DFT results

We ran DD-r²SCAN on the Zn-H pair (Zn_Sn–H_i) in rutile SnO2 (ground-state configuration in each charge state) (remark: the supercell may bias an open shell's anisotropy; not checked against measurements) and found that its biaxial strain coefficient of the formation energy, (001) plane, tensile strain positive, charge state q = 0 is -97 meV/%, its minimum ∂E_form/∂ε over orientations, uniaxial tension along [100] with lateral relaxation, charge state 0 is -25 meV/% and its dE_f/dε for uniaxial stress ∥ [100] (ε > 0 in tension, q = 0, max. over orientations) is -14 meV/%. When the C-Fe pair (C_O–Fe_Ga) in β-Ga2O3 (C2/m, No. 12) (ground-state configuration in each charge state) is calculated with DD-r²SCAN (remark: the supercell may bias an open shell's anisotropy; not checked against measurements), the slope of defect formation energy vs. (001) biaxial tensile strain, charge state -1, Fermi level at VBM is -188 meV/% and the rate of change of formation energy with axial tensile strain, stress applied along [100] only, charge -1, electron chemical potential at the valence band maximum is -47 meV/%. We ran DFT-r2SCAN on Mg on Hf's site next to Ta on Hf's site in HfZrO4 (Pc) (an ordered alloy, in its lowest form at each charge) (remark: the supercell may bias an open shell's anisotropy; not checked against measurements) and found that its slope of defect formation energy vs. (001) biaxial tensile strain, charge state -2, Fermi level at VBM is 17 meV/% and its rate of change of formation energy with axial tensile strain, stress applied along [100] only, charge -2, electron chemical potential at the valence band maximum is 47 meV/%. We ran DD-r²SCAN on Ni replacing Hf in zircon-type HfSiO4 (ground-state configuration in each charge state) (remark: the supercell may bias an open shell's anisotropy; not checked against measurements) and found that its biaxial strain coefficient of the formation energy, (001) plane, tensile strain positive, charge state q = 0 is 83 meV/%, its minimum ∂E_form/∂ε over orientations, uniaxial tension along [100] with lateral relaxation, charge state 0 is 1 meV/% and its dE_f/dε for uniaxial stress ∥ [100] (ε > 0 in tension, q = 0, max. over orientations) is 77 meV/%. We ran DFT-r2SCAN on the Ga-vacancy pair (Ga_Al–V_O) in α-Al2O3 (R-3c, No. 167) (ground-state configuration in each charge state) (remark: the supercell may bias an open shell's anisotropy; not checked against measurements) and found that its slope of defect formation energy vs. (001) biaxial tensile strain, charge state -1, Fermi level at VBM is -160 meV/%, its minimum ∂E_form/∂ε over orientations, uniaxial tension along [100] with lateral relaxation, charge state -1, Fermi level at E_v is -109 meV/% and its upper limit over orientations of the formation energy vs. tensile strain slope, uniaxial stress along [100], charge -1, Fermi energy at the valence band edge is 21 meV/%. When the S-S pair (S_O–S_O) in m-HfO2 (ground-state configuration in each charge state) is calculated with DFT-r2SCAN (remark: the supercell may bias an open shell's anisotropy; not checked against measurements), the slope of defect formation energy vs. (001) biaxial tensile strain, charge state -1, Fermi level at VBM is -531 meV/% and the rate of change of formation energy with axial tensile strain, stress applied along [100] only, charge -1, electron chemical potential at the valence band maximum is -110 meV/%.